Simulation summary

gas-phase protolysis of the iridium amidinate Ir(Me-amd)(CO)2 by HCOOH to give Ir(HCOO)(CO)2 + HMe-amd, HMe-amd: N,N'-dimethylacetamidine, Me-amd: N,N'-dimethylacetamidinate; ωB97X-D3(BJ); length of the newly formed Ir–O bond in the first product 2.12 Å; Mayer bond index for the Ir-O bond formed in the first product 0.88; partial atomic charge (Hirshfeld) on Ir in product 1 0.12 e; H-N bond length in the second product (bond formed by the reaction) 1.00 Å; Mayer bond order (MBO) of the newly formed H–N bond in the second product 0.97